DFT results

- free pair of neutral argon and potassium atoms, lowest electronic state identified: scalar-relativistic r²SCAN ε_HOMO(R = 0.15 Å) -6.39 eV, ε_HOMO(R = 0.2 Å) -5.37 eV, ε_HOMO(R = 0.25 Å) -3.65 eV, ε_HOMO(R = 0.3 Å) -3.00 eV, ε_HOMO(R = 0.35 Å) -2.71 eV, ε_HOMO(R = 0.4 Å) -1.15 eV